Computed values

## As in place of one Si atom 4.5 Å below the Si-terminated hexagonal MoSi2(10-11) surface
r2SCAN+rVV10 on rescaled rev-vdW-DF2 geometries results
remark: the same calculation in rev-vdW-DF2 missed its lab check on pure metals
substitution energy (As taken from gaseous AsH3 minus 3/2 H2, Si returned to solid Si): 0.29 eV

## Si/Ti-terminated C54-TiSi2(131) with one Ti atom at 0.6 Å depth replaced by W, axis convention a < b < c
RPBE on rescaled rev-vdW-DF2 geometries results
remark: the same calculation in rev-vdW-DF2 missed its lab check on pure metals
substitution energy (W taken from solid W, Ti returned to solid Ti): 0.51 eV
segregation energy (from the like site 4.6 Å deep, negative if this site is favored): -0.04 eV